## reaction CHC* → CH* + C* on Si-terminated TiSi(210) (axes b < c < a)
harmonic transition-state theory on RPBE//rev-vdW-DF2 results
remark: the surface itself rearranges
log10 of the forward rate constant in s⁻¹ (200 °C): 1.2
log10 of the forward rate constant in s⁻¹ (300 °C): 3.4
log10 of the forward rate constant in s⁻¹ (400 °C): 4.9
log10 of the backward rate constant in s⁻¹ (300 °C, per site at unit coverages): 8.6